Computed values

compound	symmetry	functional	volume [Å³ per atom]
Sn3SiGe4	P-43m, No. 215	GFN1-xTB (tight binding)	26.7
PbSnO2 (lead tin oxide)	I-4m2, No. 119	r2SCAN+rVV10	18.5